Computed values

Br in place of one Al atom in the top plane of the Al-terminated γ-TiAl(110) surface, indices of the four-atom cell by rev-vdW-DF2 => height of Br above the clean surface's top atoms 0.31 Å, displacement of Br from the lattice site 0.31 Å, distance from Br to the nearest Ti 2.91 Å, distance from Br to the nearest Al 2.94 Å, Bader charge of Br -0.75 e, largest displacement of a host atom 0.14 Å
the gas-phase reaction Ru(C2H5)Cp(CO)2 + Si(OH)4 → Ru(OSi(OH)3)(C2H5)(CO)2 + CpH, second reactant: a molecular model of a silanol, in a model with no Si-H; surface modeled: silica by ωB97M-V//ωB97X-D3(BJ) (remark: another of the model's groups binds in the highest saddle, which may lie too low) => Eckart tunneling factor at the highest transition state (100 °C) 1, Eckart tunneling factor at the highest transition state (200 °C) 1, Eckart tunneling factor at the highest transition state (300 °C) 1, Eckart tunneling factor at the highest transition state (400 °C) 1
lone Al ad-atom on W(110), unreacted with the surface by r2SCAN+rVV10 (remark: this method missed its lab check) => binding energy against the free atom (positive if bound) 4.28 eV
tetragonal ordered Ge0.25Si0.75 in #115, copper interstitial defect, an ordered alloy by HSE06 => distance from the Cu atom to its nearest neighbour, Si (charge +1) 2.45 Å, distance from the Cu atom to its nearest neighbour, Si (charge 0) 2.39 Å